## CuAl7 (Pmmm), on the lattice of AgAl7
hybrid DFT (HSE06) results
density of states within about 0.2 eV of the Fermi level: 0.315 states/eV per atom